First-principles data

crystal; space group; functional; result
C11H9FN2O2; P-1; r²SCAN+rVV10; "electron effective mass m_e* at 16° from c 7.0 m₀; electron effective mass at 25° from [111] 14 m₀; effective mass m_n* for electrons 27° away from the a axis 37 m₀"
Rb2SbO(OH)5; P-1; r2SCAN; "electron effective mass at 13° from the normal to the ab plane 0.45 m₀; electron effective mass at 20° from the b axis 0.50 m₀; effective mass m_n* for electrons 13° away from the a axis 0.51 m₀"
BaSr3Si2; Pmc21; r2SCAN; "effective electron mass in the a direction 0.11 m₀; electron effective mass m_e* along the c direction 0.45 m₀; effective electron mass in the b direction 0.58 m₀"
Li2Sc2ZrSe6; C2/m; r2SCAN; "effective mass m_n* for electrons 4° away from the a axis 0.47 m₀; effective electron mass in the b direction 0.54 m₀; electron effective mass at 4° from the normal to the ab plane 0.94 m₀"
Ca3CoRhO6; C2/c; r²SCAN+U; "electron effective mass at 9° from [10−1] 5.2 m₀; electron effective mass at 26° from the normal to the ab plane 6.7 m₀"
Ba4FePu3O12; P-1; r²SCAN+U; "electron effective mass at 16° from the b axis 13 m₀; electron effective mass at 21° from [011] 28 m₀; effective electron mass at 8° to the a* axis 49 m₀"
RbKGeSe3; P-1; r²SCAN+rVV10; "electron effective mass m_e* at 10° from c 0.68 m₀; effective electron mass at 13° to the a* axis 1.5 m₀; electron effective mass at 10° from the b axis 2.3 m₀"
C13H8Br2ClN3O2; P-1; r²SCAN+rVV10; "electron effective mass at 19° from the normal to the ab plane 3.3 m₀; electron effective mass at 26° from [1−10] 4.9 m₀; electron effective mass at 7° from [110] 14 m₀"
ScInW2O8; P-3m1; r²SCAN+U; "in-plane electron effective mass m*_ab 0.99 m₀; electron effective mass m_e* along the c direction 7.9 m₀"
YTaO4; Cmc21; r2SCAN; "effective electron mass in the a direction 0.65 m₀; electron effective mass m_e* along the c direction 5.7 m₀; effective electron mass in the b direction 9.4 m₀"
Sr2Hg(BO3)2; C2/m; r2SCAN; "effective electron mass in the b direction 0.39 m₀; electron effective mass m_e* at 11° from c 0.50 m₀; effective electron mass at 11° to the a* axis 1.1 m₀"
C10H10ClN3O2S; Cc; r²SCAN+rVV10; "effective electron mass at 14° to the a* axis 6.0 m₀; electron effective mass m_e* at 14° from c 14 m₀; effective electron mass in the b direction 24 m₀"
KCmS4; P4/nbm; r2SCAN; "in-plane electron effective mass m*_ab 0.55 m₀; electron effective mass m_e* along the c direction 7.6 m₀"
BaPb2MnBr8; P2/m; r²SCAN+U+rVV10; "effective electron mass in the b direction 0.41 m₀; electron effective mass m_e* along the c direction 0.95 m₀; electron effective mass m* parallel to the reciprocal axis a* 3.3 m₀"
CaP3O9; C2221; r2SCAN; "effective electron mass in the b direction 2.4 m₀; effective electron mass in the a direction 3.4 m₀"
Bi2MgRuO6; P21/c; r2SCAN; "effective electron mass in the b direction 3.0 m₀; electron effective mass m_e* at 15° from c 9.6 m₀; effective electron mass at 15° to the a* axis 32 m₀"
K4Ge(P2S6)2; C2/c; r²SCAN+rVV10; "electron effective mass at 5° from [101] 1.8 m₀; effective mass m_n* for electrons 25° away from the a axis 3.5 m₀; effective electron mass in the b direction 5.5 m₀"
PrICl2; P21/m; r²SCAN+rVV10; "effective electron mass in the b direction 0.81 m₀; electron effective mass m_e* at 20° from c 1.1 m₀; effective electron mass at 20° to the a* axis 1.7 m₀"
FeV3O8; C2; r²SCAN+U; "electron effective mass m_e* along the c direction 1.4 m₀; effective electron mass in the b direction 2.9 m₀; effective electron mass in the a direction 3.1 m₀"
RbLiTiCl6; P312; r²SCAN+rVV10; "in-plane electron effective mass m*_ab 8.1 m₀; electron effective mass m_e* along the c direction 30 m₀"
RbTlAg2Cl6; R3; r²SCAN+rVV10; "in-plane electron effective mass m*_ab 0.60 m₀; electron effective mass m_e* along the c direction 1.1 m₀"
Fr2HgPo2; C2/m; r²SCAN+rVV10; "effective electron mass at 18° to the a* axis 0.19 m₀; effective electron mass in the b direction 0.25 m₀; electron effective mass m_e* at 18° from c 0.39 m₀"
LiLa2NbO6; P21/c; r2SCAN; "effective electron mass in the b direction 1.6 m₀; electron effective mass at 11° from the normal to the ab plane 3.4 m₀; effective mass m_n* for electrons 11° away from the a axis 5.7 m₀"
Ba2MgAsP; Cmc21; r²SCAN+rVV10; "effective electron mass in the a direction 0.24 m₀; electron effective mass m_e* along the c direction 0.76 m₀; effective electron mass in the b direction 0.97 m₀"